DFT results

DFT (r2SCAN) predicts that Ru self-diffusion along the coincidence interface of Ru(0001) with N-terminated wurtzite AlN(000-1) (4:3 coincidence cell, rotation angle 30°, AlN strained by 0.5% and 0.5%) (remark: this method missed its lab check; an idealized interface) has a Ru monovacancy formation energy of 1.01 eV and a formation energy of the Ru self-interstitial atom (SIA) of 5.24 eV. DFT-PBEsol predicts that Ru self-diffusion along the coincidence interface of Ru(0001) with TiN(001) (16:11 coincidence cell, rotation angle 4.3°, TiN strained by 3.1% and -0.2%) (remark: the same calculation in r2SCAN missed its lab check; an idealized interface) has a Ru monovacancy formation energy of 0.53 eV and a formation energy of the Ru self-interstitial atom (SIA) of 4.17 eV. RPBE predicts that Ru self-diffusion along the coincidence interface of Ru(0001) with N-terminated WC-type TaN(0001) (16:13 coincidence cell, rotation angle 13.9°, TaN strained by 2.2% and 2.2%) (remark: the same calculation in r2SCAN missed its lab check; an idealized interface) has a Ru monovacancy formation energy of 0.42 eV and a formation energy of the Ru self-interstitial atom (SIA) of 4.69 eV. DFT-PBEsol predicts that Ru bulk self-diffusion (remark: the same calculation in r2SCAN missed its lab check) has a Ru monovacancy formation energy of 3.11 eV and a formation energy of the Ru self-interstitial atom (SIA) of 9.16 eV. RPBE predicts that Ru self-diffusion along the coincidence interface of Ru(0001) with β-Si3N4(0001) (25:3 coincidence cell, rotation angle 30°, Si3N4 strained by 2.6% and 2.6%) (remark: the same calculation in r2SCAN missed its lab check; an idealized interface) has a Ru monovacancy formation energy of 0.94 eV and a formation energy of the Ru self-interstitial atom (SIA) of 1.76 eV. RPBE+D4 predicts that Ru self-diffusion along the coincidence interface of Ru(0001) with two sheets of graphene (matched at 13:16 surface cells, rotated by 13.9°, graphene strained by -1% and -1%) (remark: the same calculation in r2SCAN missed its lab check; an idealized interface; its dispersion energy is unsure; not relaxed in its magnetic state) has a Ru monovacancy formation energy of 1.32 eV.